First-principles data

Q: What does rev-vdW-DF2//r²SCAN+rVV10 give for the reaction [C4H9S]* + Ta(NtBu)(NMe2)3 → NMe2* + [C4H9S]Ta(NtBu)(NMe2)2 (Ta(NtBu)(NMe2)3 = (tert-butylimido)tris(dimethylamido)tantalum) at a full inhibitor layer of butanethiol (bound by BuSH → C4H9S* + ½ H2; 6.1 per nm²) on bare W(110) (1.48 nm² cell) (remark: not checked against measurements; an inhibitor lifts off the surface, over an unknown barrier; from a constrained structure, not a true saddle)?
A: The transition-state energy (relative to the separated reactants) is 9.15 eV and the activation barrier (from the adsorbed state) is 9.67 eV.